Simulation summary

Ru(chd)(CO)3 adsorbed on Ru(0001) precovered with 7.5 CO per nm² (1.59 nm² cell, chd: 1,3-cyclohexadiene) was studied in RPBE//rev-vdW-DF2 (remark: the same calculation in rev-vdW-DF2 missed its lab check on clean surfaces), where its adsorption energy E_ads (negative = bound) equals 0.58 eV and its weakening of adsorption relative to the clean surface (positive if weaker) equals 1.77 eV.

Within ωB97M-V//ωB97X-D3(BJ), the gas-phase dissociative electron attachment e⁻ + Ga(OMe)2 → Ga(OMe) + OCH3⁻ (remark: not checked against measurements) is found to have a thermochemical onset at 0 K of -0.07 eV.

Within harmonic transition-state theory on optB88-vdW//rev-vdW-DF2, *TaBr5 + *AlI2 → *TaBr4 + *AlBrI2 on Al-terminated Al3Ta(110) (remark: the same calculation in rev-vdW-DF2 missed its lab check on barriers; close to its periodic image, so may depend on the cell's size) is found to have a 200 °C forward rate constant per site at unit coverages, log10(k/s⁻¹) of 12.7, a 300 °C forward rate constant per site at unit coverages, log10(k/s⁻¹) of 12.6, a 400 °C forward rate constant per site at unit coverages, log10(k/s⁻¹) of 12.6 and a log₁₀(k_−1/s⁻¹), reverse step, per site with θ = 1 for each reacting adsorbate, T = 300 °C of -0.3.

A surface Ru atom (bonded to 6 Al and 4 Ru, and to C of the adsorbate; 0.1 Å above the adsorbate-free surface's top heavy atom; one of 2 alike) beside intact adsorbed CoCp(CO)2 on clean (110) surface of RuAl (surface concentration Γ = 1.00 nm⁻²) was studied in RPBE ΔSCF on r²SCAN+rVV10 geometries (remark: its lab check passed, but had no case like this), where its ΔBE(Ru 3d5/2) vs. the substrate peak equals 0.42 eV.

Within a mean-field microkinetic model on rev-vdW-DF2 (worse than guessing on published processes), thermal ALD of PtSi on Si-terminated PtSi(011) (axes b < a < c) from Pt(CH3)3Cp, then Si3H8 (doses: 10 Pa for 2 s then 100 Pa for 10 s, with 5 s purges) (remark: this model missed its lab check; the model has no sink for the precursor's carbon, so any that stays limits growth; saturation is unsure, as dense layers rebuild the surface; no growth of PtSi, with solid SiC favoured; that may be false, as this functional puts deposition too far uphill; not yet steady) is found to have a net number of Pt atoms deposited per unit area per cycle at 100 °C of 0.00 atoms/nm² and a net number of Si atoms deposited per unit area per cycle at 100 °C of 0.00 atoms/nm².

C on Si's site next to a vacancy of N in β-Si3N4 (P63/m) (charge -1, on the N site with 3 Si at 1.73 to 1.74 Å) was studied in r2SCAN (remark: such values missed their lab check; the frozen core may make Si's shifts 10 to 20% too large), where its initial-state Si 2p BE shift vs. pristine bulk (one atom, 4.4 Å from defect center) equals -0.66 eV and its initial-state Si 2p BE shift vs. pristine bulk (one atom, 5.1 Å from defect center) equals -0.59 eV.

a free-standing (11-20) film of 10 cation layers cut from wurtzite (P63mc) GaN (in-plane lattice relaxed, with areas as cut, bare) was studied in one-shot HSE06 on r²SCAN+rVV10 orbitals and geometries (remark: not checked against measurements; the k-mesh can miss a band edge), where its ionization energy averaged over both surfaces equals 6.66 eV, its electron affinity averaged over both surfaces equals 3.63 eV and its computed bandgap (counting any surface states) equals 3.0 eV.

Within r²SCAN+rVV10, antipolar o-ZrO2 (Pbca) containing 6.25% Gd and 3.12% Ge on a cation basis plus compensating V_O on 1.56% of the O sublattice (zero stress, one Zr29Gd2GeO63 special quasirandom structure (SQS)) (remark: not checked against measurements; 4f levels left out) is found to have a computed bandgap (counting any defect levels) of 4.1 eV.

A surface Co atom (bonded to 7 Si, and to S of the adsorbate; 0.7 Å below the adsorbate-free surface's top heavy atom) beside reacted COS (split into CO (on Co) and S (on Co and Si)) on Si-terminated bare CoSi2(111) surface (outermost trilayer Si-Co-Si) (surface concentration Γ = 0.91 nm⁻²) was studied in r²SCAN on r²SCAN+rVV10 geometries (remark: other products may be lower), where its initial-state Bader charge of Co (no core hole) equals -1.02 e and its Bader charge of Co with the core hole (hole charge included) equals -0.75 e.

Within scalar-relativistic CCSD(T), an isolated pair of neutral H and K atoms (lowest electronic state found, relative to the separate atoms) (remark: not checked against measurements) is found to have an interaction potential at an internuclear distance of 1.3 Å of 2.397 eV, an interaction potential at an internuclear distance of 1.4 Å of 1.194 eV, an interaction potential at an internuclear distance of 1.5 Å of 0.271 eV, an interaction potential at an internuclear distance of 1.6 Å of -0.424 eV and an interaction potential at an internuclear distance of 1.8 Å of -1.302 eV.

Within transition-state theory on rev-vdW-DF2//r²SCAN+rVV10, RuO4 adsorbed on a full inhibitor layer of butylamine (bound by BuNH2 → C4H10N* + ½ H2; 6.1 per nm²), less one molecule per cell, on Cu(111) (clean surface) (1.48 nm² slab cell, gas phase at 10 Pa) (remark: not checked against measurements; with estimated vibrations) is found to have a log₁₀ of the equilibrium fractional surface coverage of the undissociated molecule at 250 °C, reactions excluded of 0.0.

Within r2SCAN, TiN (Fm-3m) (under a constant hydrostatic pressure of 8 GPa, in shear on (110) along [1-10], other stresses relaxed, stress and strain counted from the hydrostatic state) is found to have a volume strain ε_V under 1.4% applied shear strain of 0.0 %, a volume strain ε_V under 3.5% applied shear strain of 0.2 %, a volume strain ε_V under 7% applied shear strain of 0.8 % and a volume strain ε_V under 10.5% applied shear strain of 1.7 %.

Benzotriazole adsorbed on amorphous Al2O3 with 7.2 OH/nm² (A = 1.11 nm² per cell) was studied in r²SCAN+rVV10 (remark: not checked against measurements; includes a surface proton's move; one patch of a glass that a learned potential made; the slab has a lower form), where its molecular adsorption energy (negative if bound) equals -1.57 eV.

Within r²SCAN+rVV10, a shorted capacitor of tetragonal (P4mm) PbTiO3 (001) between Pt(001) electrodes (17 cation planes thick, ending in TiO2, fcc Pt strained to fit the film, abrupt single-domain model, with Nb in place of all the outermost cations at its top interface, polarized away from the top interface, at the interface that the polarization points toward) (remark: not checked against measurements) is found to have an interfacial Ti–Pt contact density (Ti in the film, Pt in the electrode) of 26.6 per nm², a d_min(Ti_film–Pt_electrode) of 2.84 Å and an average contact length d_avg from titanium in the film to platinum in the electrode of 2.84 Å.

Within DD-PBE0 on HSE06 geometries, a N interstitial in IGZO (No. 10) (Ga and Zn ordered in rows, charge +2, spin 1/2, about Cs symmetry, nucleus: In with 6 O at 2.11 to 2.23 Å, 4.46 Å from the atom with the most spin, mean of 2 alike) is found to have an integrated spin magnetization in the atom's Voronoi volume of 0.000 electrons.

CaNi2P2 (No. 139) (r2SCAN-optimized geometry) was studied in HSE06, where its average Fermi velocity equals 7.26 ×10⁵ m/s.